| crystal | space group | case | functional | remark | surface energy [J/m²] | experiment |
|---|---|---|---|---|---|---|
| Ta6O | Fddd | (111) surface | DFT (r2SCAN) | - | 2.68 | - |
| rhombohedral lead bismuth telluride PbBiTe4 | R-3m | (0001) slab | DFT (r2SCAN) | - | 0.05 | - |
| orthorhombic Cu2B2Se3S | Pmn21 | (100) slab | DFT (r2SCAN) | may be polar | 0.41 | - |
| triclinic AgMoOF5 | P-1 | (001) slab | r²SCAN+rVV10 | - | 0.13 | - |
| Cr3CoBe3B2 | P-62m | (20-21) surface | DFT (PBEsol) | - | 3.30 | - |
| monoclinic NOF3 | Cc | (10-1) slab | r²SCAN+rVV10 | - | 0.09 | - |
| In3SeS3 | I-43m | (110) surface | DFT (r2SCAN) | - | 0.26 | - |
| pyrite-type CdSe2 | Pa-3 | (201) surface | r²SCAN+rVV10 | - | 0.58 | - |
| tetragonal Be3SiAs2Se2 | P-4m2 | (001) slab | DFT (r2SCAN) | - | 0.88 | - |
| orthorhombic MnGeO4 | Cmmm | (010) slab | r²SCAN+U | - | 1.03 | - |
| rhombohedral calcium terbium scandium telluride CaTb3Sc4Te8 | R-3m | (01-12) slab | DFT (r2SCAN) | - | 0.43 | - |
| cubic zinc beryllium sulfide Zn3BeS4 | P-43m | (100) slab | DFT (r2SCAN) | - | 0.88 | - |
| orthorhombic FeSeS | Pmn21 | (021) slab, NSP calculation | r²SCAN+rVV10 | may be polar | 1.34 | - |
| NiAs-type BeTe | P63/mmc | (11-20) surface | DFT (r2SCAN) | - | 0.05 | - |
| orthorhombic Mg4SiN4 | Cmcm | (101) slab | DFT (r2SCAN) | - | 1.36 | - |
| Ti2Tc2C3 | C2/m | (201) surface | DFT (r2SCAN) | - | 2.22 | - |
| trigonal TiAg7Cd3Al3B4 | P3m1 | (0001) slab | DFT (r2SCAN) | - | 0.77 | - |
| rhombohedral lithium vanadium chloride LiVCl6 | R-3 | (2-1-13) slab | r²SCAN+rVV10 | perhaps lowered by a distortion | 0.31 | - |
| rock-salt GaAs | Fm-3m | (100) surface | DFT (r2SCAN) | - | 0.37 | GaAs (F-43m): surface energy = 0.87 J/m² ((110) face, fracture energy, fracture experiments) |
| rhombohedral gold gallium oxide AuGaO2 | R-3m | (01-12) slab | DFT (r2SCAN) | - | 0.84 | - |
| WOI4 | I4/m | (210) surface | DFT (r2SCAN) | - | 0.07 | - |
| monoclinic Cs-Ga-Al-Bi compound Cs4GaAlBi4 | P21/m | (100) slab | DFT (r2SCAN) | - | 0.18 | - |
| ZnCo2O4 | Fd-3m | (100) surface, no spin | DFT (r2SCAN) | - | 2.00 | - |
| cubic ruthenium niobium germanide Ru2NbGe | Fm-3m | (111) slab | DFT (PBEsol) | - | 1.71 | - |
| wolframite-type MgMoO4 | - | (11-1) slab | DFT (r2SCAN) | - | 0.75 | - |
| rhombohedral Rb2Na2Sn2Sb2BrCl | R3m | (11-26) slab | r²SCAN+rVV10 | may be polar | 0.49 | - |
| monoclinic rubidium rhenium oxide Rb3ReO5 | P21/c | (100) slab | DFT (r2SCAN) | - | 0.23 | - |
| monoclinic TlBaLaSc2Se2S4 | Cc | (130) slab | DFT (r2SCAN) | - | 0.51 | - |
| monoclinic gallium iridium niobium oxide Ga2IrNb3O12 | P21/c | (010) slab | DFT (r2SCAN) | - | 1.11 | - |
| orthorhombic Li-Ga compound Li2Ga | Cmcm | (311) slab | DFT (r2SCAN) | - | 0.77 | - |
| wurtzite BN | - | (21-30) slab | r²SCAN+rVV10 | - | 2.68 | - |
| orthorhombic calcium cobalt oxide CaCoO3 | Pnma | (001) slab | DFT (r2SCAN) | - | 0.89 | - |